| formula | case | theory | remark | result |
|---|---|---|---|---|
| polar orthorhombic (Pca21) HfO2 with Ba on 6.25% of the cation sites and compensating vacancies on 3.12% of the O sites | (111) film at -2% biaxial strain, one quasi-random Hf30Ba2O62 cell, uniform polarization reversal with oxygen crossing the cation planes, through Pbcm | r²SCAN+rVV10 | not checked against measurements | switching barrier 120.4 meV per formula unit; energy of the reversed state relative to the start, with the dopants left in place -5.1 meV per formula unit; spontaneous polarization (half the charge switched along c) 58.5 μC/cm²; spontaneous polarization (normal to the film) 34.8 μC/cm² |
| FE o-phase HfO$_{2}$ (Pca2_1) containing clusters of adjacent substitutional La atoms (12.5% of cations) and compensating O vacancies (3.12% of O sites) | σ = 0, Hf$_{28}$La$_{4}$O$_{62}$ cell, uniform +P → tetragonal → −P switching | DFT (PBEsol) | not checked against measurements; the polar phase is strongly distorted | switching barrier 12.6 meV per formula unit; energy of the reversed state relative to the start, with the dopants left in place 0.3 meV per formula unit; spontaneous polarization (half the charge switched along c) 38.4 μC/cm² |
| Pca2_1 HfO$_{2}$:(La,Y) with 3.12% La and 3.12% Y on the cation sublattice and 1.56% charge-compensating V_O on the O sublattice | zero pressure, single Hf$_{30}$LaYO$_{63}$ SQS realization, uniform (no nucleation or domain walls) switching through the tetragonal phase | DFT (PBEsol) | not checked against measurements; the tetragonal structure is distorted | switching barrier 63.1 meV per formula unit; energy of the reversed state relative to the start, with the dopants left in place 27.7 meV per formula unit; spontaneous polarization (half the charge switched along c) 49.0 μC/cm² |
| wurtzite Al0.75Sc0.25N with Hf on 6.25% of the cation sites and compensating vacancies on 2.08% of the cation sites | (0001) film at 0% biaxial strain, one quasi-random Al32Sc12Hf3N48 cell, uniform polarization reversal through the layered hexagonal structure | r2SCAN meta-GGA | not checked against measurements | switching barrier 207.7 meV per formula unit; energy of the reversed state relative to the start, with the dopants left in place 9.0 meV per formula unit; spontaneous polarization (half the charge switched along c) 102.6 μC/cm² |
| polar orthorhombic (Pca21) ZrO2 with S on 1.56% of the anion sites | stress-free, Zr32O63S cell, uniform polarization reversal with the polar and spacer layers swapping roles | DFT-LDA | not checked against measurements; the saddle didn't fully converge | switching barrier 54.2 meV per formula unit |
| polar o-HfO$_{2}$ co-doped on the cation sublattice with Si (3.12%) and Ti (3.12%) | fully relaxed at zero stress, one Hf$_{30}$SiTiO$_{64}$ special quasirandom structure, uniform switching path that exchanges the polar and spacer layers | DFT-LDA | not checked against measurements | switching barrier 89.9 meV per formula unit; energy of the reversed state relative to the start, with the dopants left in place -1.2 meV per formula unit; spontaneous polarization (half the charge switched along c) 52.1 μC/cm² |
| wurtzite-structure AlN containing 8.33 at.% zinc and 8.33 at.% germanium relative to total cations | σ = 0, Al$_{40}$Zn$_{4}$Ge$_{4}$N$_{48}$ SQS (one configuration), lowest path found for P reversal of 48 f.u., no constraint on the path | r2SCAN meta-GGA | not checked against measurements | switching barrier 90.5 meV per formula unit |
| Pca2₁ Hf$_{0.25}$Zr$_{0.75}$O$_{2}$ with 6.25% Si on the cation sites | zero pressure, single Zr$_{23}$Hf$_{7}$Si$_{2}$O$_{64}$ SQS realization, uniform (no nucleation or domain walls) switching through the tetragonal phase | DFT (PBEsol) | not checked against measurements; a more distorted form of the stress-free polar phase is lower | switching barrier 21.3 meV per formula unit; energy of the reversed state relative to the start, with the dopants left in place 14.8 meV per formula unit; spontaneous polarization (half the charge switched along c) 41.7 μC/cm² |
| polar orthorhombic (Pca21) ZrO2 with Y on 3.12% of the cation sites and Cl on 1.56% of the anion sites | stress-free, one quasi-random Zr31YO63Cl cell, lowest unconstrained path found for polarization reversal in 32 formula units | r²SCAN+rVV10 | not checked against measurements | switching barrier 42.0 meV per formula unit |
| polar Pca2₁ HfO$_{2}$ containing Y on 6.25% of cation sites together with compensating O-site vacancies on 1.56% of O sites | -3% biaxially strained (111) film, disorder represented by a single Hf$_{30}$Y$_{2}$O$_{63}$ SQS, concerted polarization flip along the tetragonal pathway | r2SCAN meta-GGA | not checked against measurements | switching barrier 39.0 meV per formula unit; energy of the reversed state relative to the start, with the dopants left in place 20.9 meV per formula unit; spontaneous polarization (half the charge switched along c) 51.0 μC/cm² |
| ZrO$_{2}$:(La,H) in the polar Pca2₁ phase, 3.12% cation-site La and 1.56% anion-site H | fully relaxed at zero stress, one Zr$_{31}$LaO$_{63}$H special quasirandom structure, uniform switching path that exchanges the polar and spacer layers | DFT-LDA | not checked against measurements | switching barrier 45.5 meV per formula unit; energy of the reversed state relative to the start, with the dopants left in place 15.2 meV per formula unit; spontaneous polarization (half the charge switched along c) 54.3 μC/cm² |
| polar o-ZrO$_{2}$ co-doped on the cation sublattice with Ge (6.25%) and Ti (6.25%) | zero pressure, single Zr$_{28}$Ge$_{2}$Ti$_{2}$O$_{64}$ SQS realization, uniform (no nucleation or domain walls) switching through the tetragonal phase | r2SCAN meta-GGA | not checked against measurements; the polar phase is strongly distorted | switching barrier 20.2 meV per formula unit; energy of the reversed state relative to the start, with the dopants left in place 14.7 meV per formula unit; spontaneous polarization (half the charge switched along c) 31.7 μC/cm² |
| polar o-phase (Pca21) Hf$_{0.5}$Zr$_{0.5}$O$_{2}$ containing uncompensated O vacancies at a site concentration of 3.12% | (111)-oriented film at 0% epitaxial strain, biaxial, one Hf$_{16}$Zr$_{16}$O$_{62}$ special quasirandom structure, uniform switching through the Pbcm phase, oxygen ions passing through the cation planes | r2SCAN meta-GGA | not checked against measurements | switching barrier 149.3 meV per formula unit; energy of the reversed state relative to the start, with the dopants left in place 0.8 meV per formula unit; spontaneous polarization (half the charge switched along c) 66.9 μC/cm² |
| polar o-HfO$_{2}$ co-doped on the cation sublattice with Mg (3.12%) and Ta (6.25%) | σ = 0, Hf$_{29}$Ta$_{2}$MgO$_{64}$ SQS (one configuration), homogeneous P reversal through Pbcm, O anions traversing the metal planes | r²SCAN+rVV10 | not checked against measurements | switching barrier 163.0 meV per formula unit; energy of the reversed state relative to the start, with the dopants left in place -1.2 meV per formula unit; spontaneous polarization (half the charge switched along c) 68.6 μC/cm² |
| polar o-phase HfO$_{2}$ (Pca2_1) doped with Mg on 3.12% of cation sites, with 1.56% of the O sites vacant for charge compensation and a further 1.56% vacant uncompensated | σ = 0, Hf$_{31}$MgO$_{62}$ SQS (one configuration), homogeneous P reversal through Pbcm, O anions traversing the metal planes | HSE06 on r²SCAN+rVV10 geometries | not checked against measurements | switching barrier 187.3 meV per formula unit |
| polar Pca2₁ Hf$_{0.5}$Zr$_{0.5}$O$_{2}$ containing Mg on 3.12% of cation sites together with compensating O-site vacancies on 1.56% of O sites | film orientation (001), biaxial strain +1%, one Zr$_{16}$Hf$_{15}$MgO$_{63}$ SQS, switching path: uniform, polar ↔ spacer layer swap | DFT (PBEsol) | not checked against measurements | switching barrier 33.6 meV per formula unit; energy of the reversed state relative to the start, with the dopants left in place 14.7 meV per formula unit; spontaneous polarization (half the charge switched along c) 47.4 μC/cm² |
| Pca2_1 HfO$_{2}$:(Gd,Si) with 12.5% Gd and 6.25% Si on the cation sublattice and 3.12% charge-compensating V_O on the O sublattice | σ = 0, Hf$_{26}$Gd$_{4}$Si$_{2}$O$_{62}$ SQS (one configuration), lowest path found for P reversal of 32 f.u., no constraint on the path | DFT-LDA | not checked against measurements; the polar phase is strongly distorted; the path passes a structure below both polar states | switching barrier 22.7 meV per formula unit |
| HfO$_{2}$:(Sc,H) in the polar Pca2₁ phase, 6.25% cation-site Sc and 3.12% anion-site H | fully relaxed at zero stress, one Hf$_{30}$Sc$_{2}$O$_{62}$H$_{2}$ special quasirandom structure, uniform switching path that exchanges the polar and spacer layers | r2SCAN meta-GGA | not checked against measurements; another path to the same state is lower | switching barrier 75.4 meV per formula unit |
| wurtzite AlN with Ca on 25% of the cation sites and Ge on 25% of the cation sites | stress-free, one quasi-random Al24Ca12Ge12N48 cell, lowest unconstrained path found for polarization reversal in 48 formula units | r²SCAN+rVV10 | not checked against measurements | switching barrier 42.5 meV per formula unit |
| polar orthorhombic (Pca21) HfO2 with Sc on 9.38% of the cation sites and V on 9.38% of the cation sites | stress-free, one quasi-random Hf26Sc3V3O64 cell, lowest unconstrained path found for polarization reversal in 32 formula units | DFT-LDA | not checked against measurements | switching barrier 30.1 meV per formula unit |
| cation-substituted wurtzite AlN with 25 Mg and 25 Zr atoms per 100 cation sites and the dopants filling neighboring c-plane layers one at a time | Al$_{24}$Mg$_{12}$Zr$_{12}$N$_{48}$ cell at zero stress, most favorable ferroelectric switching path found without constraints in 48 formula units | DFT-LDA | not checked against measurements; its saddle is one of uniform reversal | switching barrier 32.6 meV per formula unit |
| polar o-HfO$_{2}$ co-doped on the cation sublattice with Y (9.38%) and V (9.38%) | zero pressure, single Hf$_{26}$Y$_{3}$V$_{3}$O$_{64}$ SQS realization, uniform (no nucleation or domain walls) switching through the tetragonal phase | DFT-LDA | not checked against measurements | switching barrier 44.1 meV per formula unit; energy of the reversed state relative to the start, with the dopants left in place 9.7 meV per formula unit; spontaneous polarization (half the charge switched along c) 46.7 μC/cm² |
| polar o-ZrO$_{2}$ co-doped on the cation sublattice with Zn (6.25%) and W (6.25%) | zero pressure, single Zr$_{28}$Zn$_{2}$W$_{2}$O$_{64}$ SQS realization, uniform (no nucleation or domain walls) switching through the tetragonal phase | r²SCAN+rVV10 | not checked against measurements | switching barrier 26.0 meV per formula unit; energy of the reversed state relative to the start, with the dopants left in place -3.0 meV per formula unit; spontaneous polarization (half the charge switched along c) 52.2 μC/cm² |
| polar o-ZrO$_{2}$ co-doped on the cation sublattice with Mg (3.12%) and Mo (3.12%) | zero pressure, single Zr$_{30}$MgMoO$_{64}$ SQS realization, uniform (no nucleation or domain walls) switching through the tetragonal phase | r2SCAN meta-GGA | not checked against measurements | switching barrier 25.1 meV per formula unit; energy of the reversed state relative to the start, with the dopants left in place -2.0 meV per formula unit; spontaneous polarization (half the charge switched along c) 49.5 μC/cm² |
| wurtzite AlN with Mg on 8.33% of the cation sites and Hf on 8.33% of the cation sites | (0001) film at -2% biaxial strain, one quasi-random Al40Mg4Hf4N48 cell, lowest unconstrained path found for polarization reversal in 48 formula units | r²SCAN+rVV10 | not checked against measurements | switching barrier 94.0 meV per formula unit |
| polar orthorhombic (Pca21) Hf0.5Zr0.5O2 with Zn on 3.12% of the cation sites and W on 3.12% of the cation sites | stress-free, one quasi-random Hf15Zr15ZnWO64 cell, lowest unconstrained path found for polarization reversal in 32 formula units | r2SCAN meta-GGA | not checked against measurements | switching barrier 38.4 meV per formula unit |
| wurtzite AlN with B on 16.7% of the cation sites and Lu on 16.7% of the cation sites | stress-free, one quasi-random Al32B8Lu8N48 cell, lowest unconstrained path found for polarization reversal in 48 formula units | HSE06 on r²SCAN+rVV10 geometries | not checked against measurements | switching barrier 27.0 meV per formula unit |
| polar o-HfO$_{2}$ co-doped on the cation sublattice with Y (6.25%) and P (6.25%) | zero pressure, single Hf$_{28}$Y$_{2}$P$_{2}$O$_{64}$ SQS realization, uniform (no nucleation or domain walls) switching through the tetragonal phase | r²SCAN+rVV10 | not checked against measurements; the path passes a structure below both polar states; the tetragonal structure is distorted | switching barrier 37.9 meV per formula unit |
| wurtzite-structure AlN containing 16.7 at.% zinc and 16.7 at.% silicon relative to total cations | (0001)-oriented film at +3% biaxial strain, single Al$_{32}$Zn$_{8}$Si$_{8}$N$_{48}$ special quasirandom structure, lowest unconstrained polarization-switching path found for 48 formula units | r2SCAN meta-GGA | not checked against measurements | switching barrier 81.1 meV per formula unit |
| polar Pca2₁ HfO$_{2}$ containing Y on 12.5% of cation sites together with compensating O-site vacancies on 3.12% of O sites | +2% biaxially strained (111) film, disorder represented by a single Hf$_{28}$Y$_{4}$O$_{62}$ SQS, concerted polarization flip along the tetragonal pathway | DFT (PBEsol) | not checked against measurements | switching barrier 31.6 meV per formula unit; energy of the reversed state relative to the start, with the dopants left in place 27.3 meV per formula unit; spontaneous polarization (half the charge switched along c) 37.0 μC/cm² |
| polar Pca2₁ Hf$_{0.5}$Zr$_{0.5}$O$_{2}$ containing Ga on 12.5% of cation sites together with compensating O-site vacancies on 3.12% of O sites | (001)-oriented film at +2% biaxial strain, single Hf$_{14}$Zr$_{14}$Ga$_{4}$O$_{62}$ special quasirandom structure, lowest unconstrained polarization-switching path found for 32 formula units | r²SCAN+rVV10 | not checked against measurements; the polar phase is strongly distorted | switching barrier 67.5 meV per formula unit |
| polar o-ZrO$_{2}$ co-doped on the cation sublattice with Ca (6.25%) and Mo (6.25%) | zero pressure, single Zr$_{28}$Ca$_{2}$Mo$_{2}$O$_{64}$ SQS realization, uniform (no nucleation or domain walls) switching through the tetragonal phase | HSE06 on r²SCAN+rVV10 geometries | not checked against measurements; probably an upper bound | switching barrier 11.4 meV per formula unit |